Calculated properties

the transition state of the gas-phase ligand exchange MoH2(EtCp)2 + AlH3 → MoH3(EtCp) + AlH2(EtCp), singlet path, step 1 of 2; ωB97X-D3(BJ); Mo-C distance (bond that the reaction breaks) 2.19 Å; Mo-C Mayer bond order (bond that the reaction breaks) 1.97; Al-H distance (bond that the reaction breaks) 1.61 Å; Al-H Mayer bond order (bond that the reaction breaks) 0.74; Mo-H distance (bond that the reaction forms) 2.29 Å; Mo-H Mayer bond order (bond that the reaction forms) 0.20
a-Ta2O5 functionalized with OH at 4.7 groups/nm², O atom (bonded to H and C, and to Ta of the surface) of intact adsorbed MeOH, adsorption density 0.79 nm⁻²; HSE06 ΔSCF on r2SCAN+rVV10 geometries (remark: not checked against measurements; one small patch, and a learned potential made the glass; the surface is metastable, as it has a lower form); core-level O 1s binding-energy shift (relative to O bonded to H and C in gaseous MeOH) -0.26 eV
oxygen adatom on tungsten (211); transition-state theory on RPBE with PBEsol's prefactor (remark: the same calculation in r2SCAN+rVV10 missed its lab check on barriers); rate per path of hopping in the easiest direction (25 °C) 0.26 s⁻¹; rate per path of hopping in the easiest direction (100 °C) 140 s⁻¹; rate per path of hopping in the easiest direction (250 °C) 190000 s⁻¹; rate per path of hopping in the easiest direction (400 °C) 1e+07 s⁻¹
Ti3AlC(001)/amorphous HfO2/Ti3AlC(001), O atom (bonded to 2 Hf at 1.91 to 1.99 Å with an angle of 122°; 2.2 Å from the defect's centre; 2.3 Å into the amorphous HfO2 from the electrode's outer plane) at a Ti vacancy (in the electrode's outer plane) in a stack; r2SCAN ΔSCF (remark: atoms' shifts narrowly missed their lab check; one small model of the interface; the stack's own moments are left out; the oxide's binding energies are probably too high); core-level O 1s binding energy (from the Fermi level, calibrated to one measured line) 530.84 eV
gas-phase ligand exchange MoH2Cp2 + Al(N(CH3)2)3 → MoH(N(CH3)2)Cp2 + AlH(N(CH3)2)2; r2SCAN-D4//ωB97X-D3(BJ) (remark: not checked against measurements; the saddle lies below the separated products); activation enthalpy at 298 K (from separated reactants, singlet path) 91.2 kJ/mol
alpha-Al2O3 [R-3c], Si on Al's site next to Zn on Al's site, charge -1, spin 1/2, about C1 symmetry, nucleus: Al with 6 O at 1.84 to 1.97 Å, 3.37 Å from the atom with the most spin; PBEsol on HSE06 geometries (remark: this charge is never the stable one); quadrupole coupling eQVzz/h of ²⁷Al 2.53 MHz; net spin on the atom (in its Voronoi cell) 0.006 electrons
F/Al(111) at a coverage of 14.5 atoms/nm², recoil ejection of F from the surface, primary knock-on atom F in the topmost position, 1 F–Al bond to the slab, directed along the normal toward vacuum, 0.83 nm² cell, 0 K; r2SCAN molecular dynamics (remark: this method missed its lab check on differences between elements' cohesive energies; may be off, as the trajectory didn't conserve energy well; from the kinematics of one elastic head-on hit from behind, so not a sputtering threshold); minimum He ion energy to give the threshold recoil 14.8 eV; minimum Ne ion energy to give the threshold recoil 8.53 eV; minimum Ar ion energy to give the threshold recoil 9.75 eV; minimum Kr ion energy to give the threshold recoil 14.1 eV; minimum Xe ion energy to give the threshold recoil 19.3 eV; minimum electron energy to give the threshold recoil 69.1 keV
lead atom replacing tin in a free-standing 1T-SnSe2 monolayer; HSE (remark: such sites, shapes and spins missed their lab check); net spin moment (charge 0) 0.0 μB; distance from the Pb atom to its nearest neighbour, Se (charge 0) 2.78 Å; Bader charge of the Pb atom (charge 0) 1.12 e; net spin moment (charge -1) 1 μB; distance from the Pb atom to its nearest neighbour, Se (charge -1) 2.88 Å; Bader charge of the Pb atom (charge -1) 1.02 e
a-In-Zn-O (cation ratio In:Zn = 5:1), In atom (neighbours O at 2.12, 2.15, 2.19, 2.20, 2.22 and 2.26 Å; nearest metal Zn at 2.89 Å), pristine, quenched model 7; LAK ΔSCF on r2SCAN geometries (remark: not checked against measurements; a learned potential made the glass); core-level In 3d binding-energy shift (relative to its element's mean in the defect-free film) -0.31 eV
gaseous AlBr3(C2H4), name: tribromo(ethylene)aluminium; binary-encounter-Bethe (BEB) theory on G0W0 levels//ωB97X-D3(BJ) (remark: not checked against measurements); electron-impact ionization rate coefficient (Maxwellian electrons, kT = 2 eV) 6.2e-16 m³/s; electron-impact ionization rate coefficient (Maxwellian electrons, kT = 3 eV) 5.3e-15 m³/s; electron-impact ionization rate coefficient (Maxwellian electrons, kT = 5 eV) 3.4e-14 m³/s; electron-impact ionization rate coefficient (Maxwellian electrons, kT = 10 eV) 1.6e-13 m³/s
thulium-doped Hf0.5Zr0.5O2, antipolar orthorhombic phase (Pbca), 12.5% of cation sites doped, 3.12% of oxygen sites vacant as compensation, stress-free, Hf14Zr14Tm4O62 SQS supercell, one configuration; r2SCAN+rVV10; mean Bader charge of Tm 2.21 e; mean Bader charge of Hf 2.72 e; mean Bader charge of Zr 2.68 e; mean Bader charge of O -1.36 e
aqueous In-N scission with F⁻ as the etching species (InF2(H2O)-NHIn(OH)2(H2O) cluster for InN), pathway with the entering group first bound to the metal, at 1 M etchant with 3 more explicit waters; ωB97M-V/SMD//B3LYP-D4 (remark: this method missed its lab check; includes the metal's uptake of water; the metal may hold too few waters; forms with a further bridge, which can be much lower, were left out); Gibbs energy of the reactant complex relative to the separated reactants (25 °C) -42.0 kJ/mol; Gibbs energy of the first transition state relative to the separated reactants (In-F forms, 25 °C) -12.3 kJ/mol; Gibbs energy of the intermediate relative to the separated reactants (with the bond whole and a new group other than water on the metal, 25 °C) -51.2 kJ/mol; Gibbs energy of the second transition state relative to the separated reactants (In-N breaks, 25 °C) 25.4 kJ/mol; Gibbs energy of the product complex relative to the separated reactants (25 °C) -57.3 kJ/mol